When a C atom (in C9H16HfN2; bonded to H, 2 C and Hf; one of 5 alike) of the adsorbed product of the step O-Hf(C5H5)(NMe2)2* + O → O-Hf(C5H5)(NMe2)(NMeCH2)* + OH (earlier: HfCp(NMe2)3 binds at O-H and loses NMe2 as HNMe2) on hydroxylated monoclinic HfO2(-111), with 2.3 terminal OH and 2.3 bridging OH per nm² (coverage 0.76 per nm²) is calculated with HSE06 ΔSCF on r2SCAN+rVV10 geometries (remark: not checked against measurements; the product may have lower forms), the C 1s core-level shift with respect to C bound to H, 2 C and Hf in gas-phase CpHf(NMe2)3 is -0.31 eV.
When a C atom (in C4H10AlO; bonded to 3 H and Al) of the adsorbed product of the step AlMe2(OiPr) → AlMe(OiPr)* + Me* on adsorbate-free W(110) (0.88 nm⁻² coverage) is calculated with RPBE ΔSCF on r2SCAN+rVV10 geometries (remark: not checked against measurements; the product may have lower forms; a charge-transfer final state, so the main line may lie higher), the C 1s CLS (reference: C bonded to 3 H and Al in gas-phase Al(CH3)2(OiPr), work function φ of the adsorbate-free surface added) is -1.23 eV.
We ran HSE06 ΔSCF on r2SCAN+rVV10 geometries on a C atom (in C4H14N3Zr; bonded to 3 H and N; one of 4 alike) of the adsorbed product of the step N-Zr(NMe2)3* + NH3 → N-Zr(NH2)(NMe2)2* + HNMe2 (earlier: Zr(NMe2)4 binds at N-H and loses NMe2 as HNMe2) on β-Si₃N₄ (0001) facet functionalized with NH₂ at 6.0/nm² and NH at 6.0/nm² (0.67 nm⁻² coverage) (remark: not checked against measurements; the product may have lower forms) and found that its C 1s core-level shift (CLS) vs. gas-phase Zr(NMe2)4 C bonded to 3 H and N, mean of 8 alike atoms is -1.72 eV.
We ran RPBE ΔSCF on r2SCAN+rVV10 geometries on a C atom (bonded to 2 H, N and C; one of 4 alike) of intact adsorbed Hf(NEtMe)4 on TiSi₂(001) (Strukturbericht C54, clean surface) (0.64 nm⁻² coverage) (remark: not checked against measurements; the thin slab distorts; the surface is metastable, as it has a lower form; the hole is probably overscreened in this small cell; a charge-transfer final state, so the main line may lie higher) and found that its core-level C 1s binding-energy shift (relative to C bonded to 2 H, N and C in gaseous Hf(NEtMe)4, after adding the adsorbate-free surface's work function) is -0.47 eV.